| Compound | Functional | Reaction energy with a CF radical [eV] |
|---|---|---|
| free HF$_{2}$Si-OSiF$_{3}$ | MP2 (Psi4, basis: cc-pwCVTZ, core: correlated) | -1.208 |
| free (H$_{3}$C)$_{3}$Si-OCH$_{3}$ | ωB97M-V (Psi4, def2-TZVPD, basis: def2-QZVPPD) | -3.305 |